BaTiTe<sub>2</sub>H<sub>2</sub> (Pmm2), +2.25% biaxial strain in the (100) plane
functional: SevenNet-0 (machine-learned potential)
strain-induced change in total energy: 6.184 meV/atom
mean biaxial stress (tension positive): 2.068 GPa

Hf<sub>3</sub>AlC<sub>2</sub> MAX phase
functional: MACE-MPA-0 (machine-learned potential)
G<sub>VRH</sub>: 117.3 GPa
Young's modulus (Voigt–Reuss–Hill average): 288.1 GPa
C<sub>11</sub>: 348.2 GPa
C<sub>12</sub>: 96.17 GPa
C<sub>13</sub>: 95.58 GPa
C<sub>33</sub>: 316.3 GPa